Calculated properties

1. molybdic anhydride-II (space group P2$_1$/m, #11), biaxially strained by +4.5% in the (001) plane: LDA strain-induced change in total energy 37.25 meV atom⁻¹, mean biaxial stress (tension positive) 9.968 GPa
2. Ge7Si3 (space group R3m), +0.8% biaxial strain in the (11-20) plane: Tersoff (force field) strain-induced change in total energy 1.580 meV atom⁻¹, mean biaxial stress (tension positive) 1.434 GPa
3. rhombohedral elemental antimony, sheared by +3.38% between the [1$\bar{1}$00] and [0001] axes: PET-OMAD-S (machine-learned potential) strain-induced change in total energy 3.268 meV atom⁻¹, shear stress 1.026 GPa
4. rhombohedral ordered Mg$_{0.2}$Cd$_{0.4}$Zn$_{0.4}$O (space group R3m, #160), +2% equibiaxial strain in (10$\bar{1}$0), other strain components zero: r2SCAN+rVV10 strain-induced change in total energy 9.439 meV atom⁻¹, mean biaxial stress (tension positive) 5.459 GPa
5. rhombohedral Pb$_3$Zn$_2$Se$_5$ (space group R3m, #160), biaxially strained by +2% in the (0001) plane: r2SCAN+rVV10 strain-induced change in total energy 5.168 meV atom⁻¹, mean biaxial stress (tension positive) 1.496 GPa
6. tetragonal BAl$_4$As$_4$Sb (space group I$\bar{4}$m2, #119), sheared by +1.5% between the [100] and [001] axes: r2SCAN strain-induced change in total energy 0.852 meV atom⁻¹, shear stress 0.821 GPa
7. tetragonal zinc tin antimonide (ZnSnSb$_2$) (space group I$\bar{4}$2d, #122), +1.5% equibiaxial strain in (110), other strain components zero: r2SCAN strain-induced change in total energy 4.860 meV atom⁻¹, mean biaxial stress (tension positive) 1.557 GPa
8. wurtzite zinc telluride (space group P6$_3$mc, #186), sheared by +1.12% between the [0001] and [1$\bar{1}$00] axes: PBEsol strain-induced change in total energy 0.210 meV atom⁻¹, shear stress 0.216 GPa
9. hexagonal lanthanum sesquioxide, uniaxial [1$\bar{1}$00] strain of -0.75%: PET-MAD-S 1.6+D3(BJ) (machine-learned potential) strain-induced change in total energy 0.175 meV atom⁻¹, applied uniaxial stress (σ > 0 for tension) -0.514 GPa
10. trigonal ordered Ge$_{0.75}$Si$_{0.25}$ (space group P3m1, #156), biaxially strained by +2% in the (0001) plane: Tersoff (force field) strain-induced change in total energy 10.15 meV atom⁻¹, mean biaxial stress (tension positive) 3.588 GPa
11. Sn2Ge2S3Se (space group Cm), -2% biaxial strain in the (001) plane: r2SCAN (remark: doubtful: it relaxed to a cell whose proportions differ from the given one's by over 8%) strain-induced change in total energy 2.894 meV atom⁻¹, mean biaxial stress (tension positive) -0.919 GPa
12. SnSi3 (space group R-3m), -3% biaxial strain in the (0001) plane: r2SCAN strain-induced change in total energy 24.68 meV atom⁻¹, mean biaxial stress (tension positive) -5.684 GPa
13. orthorhombic Li$_4$CuNBrCl (space group Imm2, #44), biaxially strained by +1% in the (010) plane: WC strain-induced change in total energy 1.140 meV atom⁻¹, mean biaxial stress (tension positive) 1.101 GPa
14. trigonal HfZr$_2$SiC$_4$ (space group P3m1, #156), +1.5% equibiaxial strain in (11$\bar{2}$0), other strain components zero: PBEsol strain-induced change in total energy 7.391 meV atom⁻¹, mean biaxial stress (tension positive) 5.278 GPa
15. rhombohedral ordered Mg$_{0.5}$Hg$_{0.5}$O (space group R$\bar{3}$m, #166), uniaxial [0001] strain of -1.2%: PBEsol strain-induced change in total energy 2.292 meV atom⁻¹, applied uniaxial stress (σ > 0 for tension) -4.544 GPa
16. CuC2N3 (space group Cmcm), +1% biaxial strain in the (001) plane: vdW-DF3-opt1 (remark: doubtful: it relaxed to a cell whose proportions differ from the given one's by over 8%) strain-induced change in total energy -0.134 meV atom⁻¹, mean biaxial stress (tension positive) 0.306 GPa